Simulation summary

| Crystal | Case | Functional | Remark | Core-level Hf 4f7/2 binding energy (from the vacuum level of the adsorbate-free surface, calibrated to one measured line) [eV] |
|---|---|---|---|---|
| amorphous HfO$_2$ bearing 6.7 fluorine atoms per square nanometer | surface Hf atom (bonded to 6 O, and to F of the adsorbate; 3.7 Å below the adsorbate-free surface's top heavy atom) beside intact adsorbed MoF6, coverage 0.84 per nm² | PBEsol ΔSCF on r2SCAN+rVV10 geometries | its lab check passed, but had no case like this; one small patch, and a learned potential made the glass; the surface is metastable, as it has a lower form; its calibration, in a metal, may not carry over; a bond of the surface opens; less sure for a transition metal in a compound | 21.82 |